First-principles data

## Rb2Ac2HfSe6 in C2/m
r2SCAN+rVV10 results
Se 4p PDOS per atom integrated over occupied states: 4.7
occupied Se 4p band center relative to the valence band maximum: -1.30 eV

## NiAl2 in I4/mcm, No. 140
DFT-r2SCAN results
Ni 3d PDOS per atom integrated over occupied states: 8.9
mean energy of the filled nickel 3d states measured from the Fermi level: -2.65 eV
Al 3p PDOS per atom integrated over occupied states: 2.2
mean energy of the filled aluminum 3p states measured from the Fermi level: -4.29 eV

## Ca2LaCu2GaO7 in Ima2, No. 46
r2SCAN+U results
Ga 4s PDOS per atom integrated over occupied states: 0.5
occupied Ga 4s band center relative to the valence band maximum: -5.80 eV
Ga 4p PDOS per atom integrated over occupied states: 0.8
occupied Ga 4p band center relative to the valence band maximum: -3.54 eV
O 2p PDOS per atom integrated over occupied states: 5.1
occupied O 2p band center relative to the valence band maximum: -2.48 eV

## Zn2AuTe3 in Cc
r2SCAN+rVV10 results
Zn 3d PDOS per atom integrated over occupied states: 10
mean energy of the filled zinc 3d states measured from the Fermi level: -7.02 eV
Au 5d PDOS per atom integrated over occupied states: 9.7
mean energy of the filled gold 5d states measured from the Fermi level: -3.95 eV
Te 5s PDOS per atom integrated over occupied states: 1.9
mean energy of the filled tellurium 5s states measured from the Fermi level: -11.36 eV

## CsPdPS4 in I4/mcm
r2SCAN+rVV10 results
Cs 5p PDOS per atom integrated over occupied states: 6.0
occupied Cs 5p band center relative to the valence band maximum: -7.63 eV
Pd 4d PDOS per atom integrated over occupied states: 8.9
occupied Pd 4d band center relative to the valence band maximum: -2.00 eV
P 3p PDOS per atom integrated over occupied states: 2.8
S 3p PDOS per atom integrated over occupied states: 4.6

## Y2Pd2In3 in C2/m, No. 12
DFT-r2SCAN results
In 5p PDOS per atom integrated over occupied states: 2.3
mean energy of the filled indium 5p states measured from the Fermi level: -2.84 eV

## BaSrSiO4 in P21/m
DFT-r2SCAN results
Ba 5p PDOS per atom integrated over occupied states: 5.9
occupied Ba 5p band center relative to the valence band maximum: -10.42 eV
Si 3p PDOS per atom integrated over occupied states: 0.9
occupied Si 3p band center relative to the valence band maximum: -3.15 eV
O 2p PDOS per atom integrated over occupied states: 5.3
occupied O 2p band center relative to the valence band maximum: -1.63 eV

## C6H6Cl5NZr in P21/c, No. 14
r2SCAN+rVV10 results
N 2p PDOS per atom integrated over occupied states: 4.0
occupied N 2p band center relative to the valence band maximum: -6.14 eV
H 1s PDOS per atom integrated over occupied states: 0.6
occupied H 1s band center relative to the valence band maximum: -6.05 eV
Zr 4d PDOS per atom integrated over occupied states: 2.0
occupied Zr 4d band center relative to the valence band maximum: -3.59 eV

## FrZnGaF6 in Imma, No. 74
DFT-r2SCAN results
Zn 3d PDOS per atom integrated over occupied states: 10
occupied Zn 3d band center relative to the valence band maximum: -2.96 eV
Ga 4s PDOS per atom integrated over occupied states: 0.4
occupied Ga 4s band center relative to the valence band maximum: -6.68 eV
Ga 4p PDOS per atom integrated over occupied states: 0.6
occupied Ga 4p band center relative to the valence band maximum: -4.60 eV

## CaEuAl3O7 in P21, No. 4
DFT-r2SCAN results
O 2p PDOS per atom integrated over occupied states: 5.2
occupied O 2p band center relative to the valence band maximum: -2.04 eV

## Tl3In3SnBr8 in R-3m, No. 166
r2SCAN+rVV10 results
Tl 6s PDOS per atom integrated over occupied states: 2.0
occupied Tl 6s band center relative to the valence band maximum: -4.43 eV
Tl 6p PDOS per atom integrated over occupied states: 0.8
In 5s PDOS per atom integrated over occupied states: 1.9
occupied In 5s band center relative to the valence band maximum: -2.67 eV
In 5p PDOS per atom integrated over occupied states: 0.8

## Hf3Ti3NiSb2 in P-62m, No. 189
DFT-r2SCAN results
Hf 5d PDOS per atom integrated over occupied states: 3.3
mean energy of the filled hafnium 5d states measured from the Fermi level: -2.06 eV
Ti 3d PDOS per atom integrated over occupied states: 2.9
mean energy of the filled titanium 3d states measured from the Fermi level: -1.43 eV
Ni 3d PDOS per atom integrated over occupied states: 8.7
mean energy of the filled nickel 3d states measured from the Fermi level: -2.64 eV